Computed values

Ru2SrBa3O9 [P-3m1, #164] by r2SCAN => single-axis rms displacement u_rms (Ba, 0 K) 0.039 Å, single-axis rms displacement u_rms (Sr, 0 K) 0.035 Å, single-axis rms displacement u_rms (Ru, 0 K) 0.030 Å, single-axis rms displacement u_rms (O, 0 K) 0.064 Å
Ga2MnO4 [Fd-3m, #227] by r2SCAN+U => single-axis rms displacement u_rms (Mn, 0 K) 0.041 Å, single-axis rms displacement u_rms (Ga, 0 K) 0.036 Å, single-axis rms displacement u_rms (O, 0 K) 0.052 Å
Ca3AsCl3 [Pm-3m, #221] by r2SCAN+rVV10 => single-axis rms displacement u_rms (Ca, 0 K) 0.053 Å, single-axis rms displacement u_rms (As, 0 K) 0.041 Å, single-axis rms displacement u_rms (Cl, 0 K) 0.066 Å
Pt2LuSi2 [P4/nmm, #129] by r2SCAN => single-axis rms displacement u_rms (Lu, 0 K) 0.035 Å, single-axis rms displacement u_rms (Pt, 0 K) 0.032 Å, single-axis rms displacement u_rms (Si, 0 K) 0.047 Å